1. ZrMgO3 (space group R-3): HSE HSE06 conduction-band complexity factor 8.2, m_e* (HSE06, lightest direction) 2.51 m0, HSE06 electron effective mass along the heaviest direction 7.15 m0, smallest HSE06-calculated vertical energy difference between the electron band and the next band near the CB edge 0.22 eV, assured HSE06 conduction-band complexity factor 8.2, assured electron DOS mass m_de calculated with the HSE06 hybrid functional 10.90 m0
2. Sc3YO6 (space group P21/m): HSE HSE06 conduction-band complexity factor 1.1, m_e* (HSE06, lightest direction) 0.63 m0, HSE06 electron effective mass along the heaviest direction 1.59 m0, smallest HSE06-calculated vertical energy difference between the electron band and the next band near the CB edge 0.90 eV, assured HSE06 conduction-band complexity factor 1.1, assured electron DOS mass m_de calculated with the HSE06 hybrid functional 1.00 m0
3. La2ReO5 (space group I4/m): HSE HSE06 conduction-band complexity factor 2.3, m_e* (HSE06, lightest direction) 0.83 m0, HSE06 electron effective mass along the heaviest direction 3.53 m0, smallest HSE06-calculated vertical energy difference between the electron band and the next band near the CB edge 0.17 eV, assured HSE06 conduction-band complexity factor 2.3, assured electron DOS mass m_de calculated with the HSE06 hybrid functional 2.61 m0
4. CaIn2O4 (space group Fd-3m): HSE HSE06 conduction-band complexity factor 1, m_e* (HSE06, lightest direction) 0.33 m0, HSE06 electron effective mass along the heaviest direction 0.33 m0, assured HSE06 conduction-band complexity factor 1, assured electron DOS mass m_de calculated with the HSE06 hybrid functional 0.32 m0, minimum vertical separation between the two lowest conduction bands near the CBM (HSE06, up to 5 eV) 3.58 eV
5. pseudobrookite-type TiSc2O5: HSE HSE06 conduction-band complexity factor 3.8, m_e* (HSE06, lightest direction) 1.89 m0, HSE06 electron effective mass along the heaviest direction 10.18 m0, smallest HSE06-calculated vertical energy difference between the electron band and the next band near the CB edge 0.00 eV, assured HSE06 conduction-band complexity factor 3.1, assured electron DOS mass m_de calculated with the HSE06 hybrid functional 7.25 m0
6. Bi2Te2O7 (space group C2/m): HSE HSE06 conduction-band complexity factor 1.1, m_e* (HSE06, lightest direction) 0.86 m0, HSE06 electron effective mass along the heaviest direction 1.65 m0, smallest HSE06-calculated vertical energy difference between the electron band and the next band near the CB edge 0.11 eV, assured HSE06 conduction-band complexity factor 1.1, assured electron DOS mass m_de calculated with the HSE06 hybrid functional 1.25 m0
7. BaPbB2O6 (space group R-3): HSE HSE06 conduction-band complexity factor 1.2, m_e* (HSE06, lightest direction) 0.65 m0, HSE06 electron effective mass along the heaviest direction 3.31 m0, assured HSE06 conduction-band complexity factor 1.2, assured electron DOS mass m_de calculated with the HSE06 hybrid functional 1.03 m0, minimum vertical separation between the two lowest conduction bands near the CBM (HSE06, up to 5 eV) 3.63 eV
8. MgSr2BaSi2O8 (space group P-3m1): HSE HSE06 conduction-band complexity factor 1, m_e* (HSE06, lightest direction) 0.39 m0, HSE06 electron effective mass along the heaviest direction 0.49 m0, smallest HSE06-calculated vertical energy difference between the electron band and the next band near the CB edge 0.61 eV, assured HSE06 conduction-band complexity factor 1, assured electron DOS mass m_de calculated with the HSE06 hybrid functional 0.41 m0